With PBEsol, we obtain for the band of the antisymmetric Si-Cl stretch of Cl bonded to Si (mixed with the motion of the slab's own bonds; the higher in wavenumber of 2 such; one mode per cell) at the reacting site after the step O-H* + SiCl4 → O-SiCl3* + HCl on SiO2 (amorphous, surface OH: 4.1 nm⁻²) (1.5 nm² cell) (remark: not checked against measurements; one small patch, and a learned potential made the glass; the product may have lower forms; less sure, as it couples to atoms that were held) an infrared band strength per cell for out-of-plane polarisation of 9.2 km/mol.
Calculations on the band of the antisymmetric deformation of CH3 bonded to N (mixed with the umbrella of CH3 bonded to N; the lower in wavenumber of 2 such; 3 modes per cell) at the reacting site after the step Si-H* + Hf(NEtMe)4 → Si-Hf(NEtMe)3* + HNEtMe on Si(111), with one H on each top Si atom (1.2 nm² cell) with PBEsol (remark: not checked against measurements; the product may have lower forms) yield an infrared band strength per cell for out-of-plane polarisation of 6.9 km/mol.